First-principles data

When an ultrathin sheet of InS (on the lattice of InSe) is calculated with PBE, the IP is 6.13 eV.
We ran HSEsol on Na4LiBr5 in I4/mmm (+1% uniaxial strain along [001], other dimensions held) and found that its calculated minimum direct band gap is 5.099 eV.
We ran PET-MAD-S 1.6+D3(BJ) (machine-learned potential) on wurtzite InSb and found that its bulk modulus is 45 GPa. As measured, InSb (zincblende, F-43m) has a bulk modulus of 47.4 GPa.
When an ultrathin sheet of ZrTiP2Br2 is calculated with LDA, the work function is 5.35 eV.
We ran PBEsol on rhombohedral CuBiC2O6 in R-3 and found that its average electron effective mass is 1.51 mₑ.
We ran PBE+U on cubic MgGd4Ga12 in Im-3m and found that its a is 8.824 Å.
We ran PBE+U on Ba4FeVO8 in Cmmm and found that its volume per atom is 15.5 A^3/atom.
When tetragonal Rb6Co2O5 in P42/mnm is calculated with PBE+U, the a is 6.928 Å and the lattice parameter c is 12.45 Å.
We ran PBEsol on tetragonal HfZr4N5 in I4/m (-1% uniaxial strain along [001]) and found that its a is 7.195 Å, its lattice parameter c is 4.492 Å, its ρ is 8.760 g/cm3, its average distance from each atom to its closest neighbor is 2.243 Å, its minimum first-shell distance around N is 2.239 Å and its longest N–neighbour distance in the first coordination sphere is 2.302 Å.
When cubic KSnF3 in Pm-3m is calculated with WC, the calculated band-gap energy is 1.54 eV.
We ran optB88-vdW on hexagonal GeSiN2 in P-6m2 and found that its density of states within about 0.2 eV of the Fermi energy is 0.473 states/eV per atom and its average v_F is 4.879 10⁵ m/s.
When rutile RuO2 (-2.4% biaxial strain in the (001) plane) is calculated with MACE-MPA-0 (machine-learned potential), the strain energy per atom is 9.809 meV per atom and the mean biaxial stress (tension positive) is -6.382 GPa.